Computed values

At the transition-state theory on PBEsol with r²SCAN+rVV10's prefactor level, Ge/wurtzite ZnO(10-10) (single adatom, bare surface) (remark: the same calculation in r2SCAN+rVV10 missed its lab check on barriers; the adatom is metastable, as it's lower once it enters or rearranges the surface) shows a single-path hopping rate in the second most favorable direction at 25 °C of 1.2e-09 s⁻¹, a single-path hopping rate in the second most favorable direction at 100 °C of 2.2e-05 s⁻¹, a single-path hopping rate in the second most favorable direction at 250 °C of 1.6 s⁻¹ and a single-path hopping rate in the second most favorable direction at 400 °C of 790 s⁻¹.

According to transition-state theory on PBEsol with r²SCAN+rVV10's prefactor, a single silver atom on the (110) face of aluminum (remark: the same calculation in r2SCAN+rVV10 missed its lab check on barriers) has a single-path hopping rate in the second most favorable direction at 25 °C of 0.00012 s⁻¹, a single-path hopping rate in the second most favorable direction at 100 °C of 0.24 s⁻¹, a single-path hopping rate in the second most favorable direction at 250 °C of 1400 s⁻¹ and a single-path hopping rate in the second most favorable direction at 400 °C of 170000 s⁻¹.